Calculated properties

According to DFT (r2SCAN), rhombohedral Ti₂Pt₃Cu₃ intermetallic (R32, rhombohedral) has a DOS near EF (about ±0.2 eV) of 0.398 states/eV per atom.
According to DFT-PBEsol, the Pb_In defect (site 2 of 2) in orthorhombic In₃BiTe₄ (indium bismuth telluride) (Pmmn, orthorhombic) (1 in 12) has a DOS near EF (about ±0.4 eV) of 0.451 states/eV per atom.
According to DFT (r2SCAN), the neutral V_Ca defect in tetragonal Ca₂RhN₂ (calcium rhodium nitride) (I4/mmm, tetragonal) (25-atom cell) has a mean radial displacement of the defect's first coordination shell (positive outward) of 0.163 Å and a largest host-atom relaxation distance of 0.175 Å.
At the MVS level, the (0 0 1) facet of tetragonal CaNi₄Ge₆ (calcium nickel germanide) (I4̄2m, tetragonal) (13.1 Å film) shows a theoretical E_gap of 0.00 eV.
At the PBEsol+DMFT level, rhombohedral Ti₂AgAl₃ intermetallic (R3̄m, rhombohedral) shows a maximum long-time d-shell magnetic moment in the paramagnetic phase of 0.435 μ_B and a largest instantaneous d-shell magnetic moment of 1.704 μ_B.
According to BEEF-vdW, the (1 1 0) facet of cubic CoNiZn₂ intermetallic (Fm3̄m, cubic) (8.0 Å film) has a total magnetic moment per atom of 0.11 Bohr magnetons per atom.
At the MACE-MPA-0 (machine-learned potential) level, monoclinic Ba₃La₃As₂PSe₃ (Cm, monoclinic) shows a bulk modulus B of 50 GPa.
According to DFT (r2SCAN), the (1 0 0) facet of monoclinic Mg₂Pd₃As₂ (magnesium palladium arsenide) (C2/m, monoclinic) (9.5 Å film) has an average distance from each atom to its closest neighbor of 2.589 Å, a distance between the top and bottom atomic planes of the slab of 8.062 Å and a smallest interatomic separation of 2.470 Å.
According to vdW-DF3-opt2, the (0 0 1) facet of tetragonal bismuth niobate (I4₁/a, tetragonal) (8.4 Å film) has a CBM depth below vacuum of 4.45 eV.
At the BLYP level, the neutral V_In defect in a sheet of InSb₂Se (36-atom cell) (remark: doubtful) shows a workfunction of 4.98 eV.
At the HISS level, cubic Y₄O (yttrium oxide) (Pm3̄m, cubic) shows a DOS near EF (about ±0.4 eV) of 1.097 states/eV per atom.
According to DFT (r2SCAN), the Ir_Co defect in rhombohedral Co₃CuS₈ (cobalt copper sulfide) (R3̄, rhombohedral) (1 in 6) has a DOS near EF (about ±0.4 eV) of 0.323 states/eV per atom, a spin polarization near EF of 63.98 %, a total magnetization of the cell of 3.999 μ_B and a maximum spin magnetic moment on a single atom of 1.027 μ_B.
According to DFT-PBEsol, the neutral Hg_Cd defect in tetragonal CdHgZn₂S₄ (cadmium mercury zinc sulfide) (I4̄, tetragonal) (32-atom cell, from the pure elements) has an E_form of 0.90 eV.
At the HISS level, the (0 0 1) facet of orthorhombic Cs₂AgCl (cesium silver chloride) (Cmcm, orthorhombic) (9.8 Å film) shows a theoretical E_gap of 0.33 eV.
According to DD-RSH-CAM, Sb substituting for Se (site 2 of 3) in Hg6SSe5 (C2) (1 in 15) (remark: doubtful: a hybrid seldom loses a moment, so this one has probably kept a false state from its start) has a theoretical largest eigenvalue gap in the neighborhood of the Fermi level of 0.724 eV, a theoretical occupied-unoccupied gap of 0.000 eV, a total magnetization of the cell of 0.000 μ_B and a maximum spin magnetic moment on a single atom of 0.000 μ_B.
At the DFT-PBEsol level, the Li_Cu defect (4-fold site) in orthorhombic La₂PdCu₃Al₄ intermetallic (C222, orthorhombic) (1 in 9) shows an energy of substitution of 0.39 eV.
According to hybrid DFT (HSE06), the (1 1 0) facet of M-gadolinium tantalate (14.4 Å film) has a CBM depth below vacuum of 1.08 eV.
According to DFT (r2SCAN), a neutral Pt vacancy in PtCu (I41/amd) (32-atom cell) has a mean radial displacement of the defect's first coordination shell (positive outward) of -0.053 Å and a largest host-atom relaxation distance of 0.086 Å.
According to DFT (r2SCAN), a neutral Gd-on-Cu antisite in GdMn4Cu3O12 (Im-3) (40-atom cell) has a DOS near EF (about ±0.4 eV) of 0.241 states/eV per atom, a spin polarization near EF of -0.61 %, a total magnetization of the cell of 51.94 μ_B and a maximum spin magnetic moment on a single atom of 6.959 μ_B.
At the r²SCAN+SOC level, the B_C defect in rhombohedral MgHf₂C (magnesium hafnium carbide) (R3̄m, rhombohedral) (1 in 13) (remark: doubtful: it includes the strain energy of another functional's geometry) shows an energy of substitution of 1.04 eV.
At the DFT (r2SCAN) level, the (112̄0) facet of hexagonal YbHgSn intermetallic (P6₃mc, hexagonal) (7.2 Å film) (remark: doubtful: it includes the strain energy of another functional's geometry) shows a specific surface energy of 0.86 J m-2.
At the DFT (LDA) level, Re substituting for Ga in hexagonal InGaO3 (P63/mmc) (25% Re) (remark: doubtful) shows a total magnetization of the cell of 0.122 μ_B and a maximum spin magnetic moment on a single atom of 0.042 μ_B.
At the DFT (LDA) level, monoclinic ReOF₂ (C2/m, monoclinic) (remark: doubtful: it includes the strain energy of another functional's geometry) shows a heat of formation of -2.02 eV per atom.
According to vdW-DF3-opt2, a neutral S-on-Pt antisite (site 2 of 2) in HfSn2Pt2S10 (P3m1) (45-atom cell) has a theoretical occupied-unoccupied gap of 0.051 eV.
According to DFT-PBEsol, P substituting for Se in SrFe2OSe2 (Pmmn) (1 in 8) (remark: not the ground state; doubtful: the moment doesn't fit the electron count, so bands are partly filled on this k-mesh) has a total magnetization of the cell of 23.63 μ_B and a maximum spin magnetic moment on a single atom of 2.825 μ_B.
According to SCAN+rVV10, cubic Ti₄GaS₈ (titanium gallium sulfide) (F4̄3m, cubic) has a DOS near EF (about ±0.4 eV) of 0.636 states/eV per atom.
According to DFT (r2SCAN), orthorhombic Co₂WSi₂ (cobalt tungsten silicide) (Fmmm, orthorhombic) has a cell parameter a of 4.968 Å, a lattice constant b of 4.969 Å, a lattice constant c of 9.817 Å, a D_calc of 9.810 g/cm3, an average distance from each atom to its closest neighbor of 2.298 Å and a mean interatomic distance between silicon and its 5 nearest neighbouring atoms of 2.210 Å.
At the PET-MAD-S 1.6 (machine-learned potential) level, monoclinic In₃Al₃Se₂Te₄ (Cm, monoclinic) (remark: doubtful: it includes the strain energy of another functional's geometry) shows a heat of formation of -0.54 eV per atom.
At the DFT (r2SCAN) level, Hf3TiV2Ta4C10 (Pm) shows a D_calc of 11.55 g/cm3, an average distance from each atom to its closest neighbor of 2.181 Å, a cell parameter a of 5.469 Å, a lattice constant b of 3.151 Å, a lattice constant c of 12.89 Å and an angle β between the conventional lattice vectors a and c of 98.22 °.
According to DFT (LDA), NbSe2IBr (P-1) (remark: doubtful: it includes the strain energy of another functional's geometry) has a heat of formation of -0.86 eV per atom.
According to HISS, tetragonal Fe₅Al₄Si (iron aluminum silicide) (P4/mmm, tetragonal) (remark: doubtful: the run may have ended in a false, metastable or unconverged electronic or spin state) has a DOS near EF (about ±0.2 eV) of 0.197 states/eV per atom, a spin polarization near EF of 16.25 % and a maximum spin magnetic moment on a single atom of 1.713 μ_B.
At the DFT (r2SCAN) level, monoclinic Ca₂Ru₃O₁₀ (calcium ruthenium oxide) (C2/m, monoclinic) shows a volume of 12.4 A^3/atom.